formula	case	functional	remark	result
clean Ir(111) single-crystal surface	ordered monolayer of the alkyne C12H5F17 (R-C≡CH → RCC* + ½ H2, R = 1H,1H,2H,2H-perfluorodecyl), 2-molecule cell, 3.14 molecules/nm²	optB88-vdW on rev-vdW-DF2 geometries	this kind of calculation missed its lab check; such changes were mostly too negative; noisy by about 0.05 eV	WF shift vs. uncoated substrate -0.43 eV
clean anatase TiO2(101) surface	ordered monolayer of the carboxylic acid C7H5F9O2 (R-COOH → RCOO* + H*, R = 1H,1H,2H,2H-perfluorohexyl, H* on a surface anion), 2-molecule cell, 2.07 molecules/nm²	r2SCAN+rVV10 on rev-vdW-DF2 geometries	this kind of calculation missed its lab check; such changes were mostly too negative	work function change upon coating (vacuum level shift, no band bending) -0.44 eV
clean Ag(111) single-crystal surface	ordered monolayer of the carboxylic acid C13H23F3O2 (R-COOH → RCOO* + ½ H2, R = 12,12,12-trifluorododecyl), 1-molecule cell, 4.63 molecules/nm²	r2SCAN+rVV10 on rev-vdW-DF2 geometries	this kind of calculation missed its lab check; such changes were mostly too negative	WF shift vs. uncoated substrate 1.18 eV